Ba2 Ge1 O6 Sn1 (R-3m)
functional: r²SCAN
volume: 13 Å³/atom

Mn3 Te4 V1 (P63/mmc)
functional: r2SCAN+rVV10
volume: 24 Å³/atom

La2VTe5 (P21/m)
functional: r2SCAN+rVV10
volume: 31 Å³/atom

In1 N4 Sc3 (Pm-3m)
functional: r²SCAN
volume: 12 Å³/atom